With r2SCAN meta-GGA, we obtain for F_{O} in C-type scandia (in the q = -1 charge state) a Sc Bader charge (one atom, 2.1 Å from the defect center) of 2.07 e, a Sc Bader charge (one atom, 2.2 Å from the defect center) of 2.08 e, a Sc Bader charge (one atom, 2.3 Å from the defect center) of 2.07 e, a Sc Bader charge (one atom, 2.6 Å from the defect center) of 1.54 e, an O Bader charge (mean of 2 atoms, 2.7 Å from defect centre) of -1.39 e and an O Bader charge (mean of 3 atoms, 2.8 Å from defect centre) of -1.39 e.